First-principles data

inverse Heusler Mn$_{2}$RuSn (F$\bar{4}$3m, #216) by PBEsol (remark: doubtful) -> ΔE$_{f}$ 0.02 eV per atom
In$_{2}$Ga$_{2}$NSb$_{3}$ (P3m1, #156) by PET-MAD-S 1.6 (machine-learned potential) -> ΔE$_{f}$ 0.17 eV per atom
CuGa$_{3}$Sb$_{2}$Se$_{2}$ (P$\bar{4}$m2, #115) by r²SCAN+D4 -> ΔE$_{f}$ -0.34 eV per atom
Y$_{4}$GaAs$_{5}$ (Imm2, #44) by OFR2 -> ΔE$_{f}$ -0.90 eV per atom
MgHg$_{3}$Te$_{4}$ (P$\bar{4}$3m, #215) by r²SCAN+rVV10 -> ΔE$_{f}$ -0.36 eV per atom
Cr$_{3}$WCu$_{4}$Al$_{4}$ (I4mm, #107) by HSE06 -> ΔE$_{f}$ 0.10 eV per atom
chalcopyrite ZnSiSb$_{2}$ by LDA -> ΔE$_{f}$ 0.05 eV per atom
Rb$_{4}$Br$_{3}$I (Cmmm, #65) by HSE06 -> ΔE$_{f}$ -1.87 eV per atom
LaScPt2Ga2 (P-3m1) by PET-MAD-S 1.6 (machine-learned potential) -> ΔE$_{f}$ -1.15 eV per atom
BeCuAgSiS$_{4}$ (I$\bar{4}$, #82) by LDA -> ΔE$_{f}$ -0.64 eV per atom
NaBaSrO$_{6}$I (F$\bar{4}$3m, #216) by MACE-MPA-0 (machine-learned potential) -> ΔE$_{f}$ -1.95 eV per atom
TaCu$_{5}$ (Cmmm, #65) by r²SCAN+rVV10 -> ΔE$_{f}$ 0.17 eV per atom
In$_{2}$Ga$_{3}$P$_{3}$Sb$_{2}$ (R3m, #160) by PBEsol+D3(BJ) -> ΔE$_{f}$ -0.09 eV per atom
Ir$_{4}$NiPd$_{3}$Si$_{4}$ (I$\bar{4}$2m, #121) by PET-OMat-S (machine-learned potential) -> ΔE$_{f}$ -0.38 eV per atom
Cd6S5Se (P31m) by LDA (remark: doubtful: it includes the strain energy of another functional's geometry) -> ΔE$_{f}$ -0.64 eV per atom
LiSrSb (P4/nmm, #129) by PBEsol -> ΔE$_{f}$ -0.97 eV per atom
KSbSe2 (C2/c) by AM05 (remark: doubtful: it includes the strain energy of another functional's geometry) -> ΔE$_{f}$ -0.69 eV per atom
Hf$_{2}$Nb$_{4}$CN$_{5}$ (P3m1, #156) by PBEsol -> ΔE$_{f}$ -1.30 eV per atom
AgPbSeI (R3m) by PET-MAD-S 1.6 (machine-learned potential) -> ΔE$_{f}$ -0.53 eV per atom
Mg$_{4}$SbPN$_{6}$ (Cm, #8) by LAK (remark: doubtful: it includes the strain energy of another functional's geometry) -> ΔE$_{f}$ -0.83 eV per atom
Sc2ZrAuCu2Al3 (Amm2) by PET-OMat-S (machine-learned potential) -> ΔE$_{f}$ -0.52 eV per atom
hexagonal Na$_{3}$P by LDA -> ΔE$_{f}$ -0.38 eV per atom; vs experiment: formation enthalpy -32 kcal/mol (Na3As type)
TiW$_{2}$ (Fd$\bar{3}$m, #227) by HSE06 (remark: doubtful: it includes the strain energy of another functional's geometry) -> ΔE$_{f}$ 0.05 eV per atom
PdAuCuSn$_{2}$ (P3m1, #156) by PBEsol -> ΔE$_{f}$ -0.23 eV per atom
HfNb3Ga2N2 (P3m1) by SevenNet-0 (machine-learned potential) -> ΔE$_{f}$ -0.85 eV per atom
HfMoSn (I4mm) by r2SCAN -> ΔE$_{f}$ -0.18 eV per atom
BaPdO$_{3}$ (P6$_{3}$mc, #186) by LAK -> ΔE$_{f}$ -1.73 eV per atom
SrMgAgSn$_{2}$ (I$\bar{4}$m2, #119) by HSE06 (remark: doubtful: it includes the strain energy of another functional's geometry) -> ΔE$_{f}$ -0.45 eV per atom
Ca$_{2}$AgAs (Fm$\bar{3}$m, #225) by PBEsol+D3 -> ΔE$_{f}$ -0.83 eV per atom
Rb$_{2}$CaThSe$_{4}$ (P2/m, #10) by PBEsol -> ΔE$_{f}$ -1.67 eV per atom
LuScAsTe (R3m) by vdW-DF-C09 -> ΔE$_{f}$ -1.39 eV per atom
Ba3OSe2 (P-3m1) by PBEsol -> ΔE$_{f}$ -2.11 eV per atom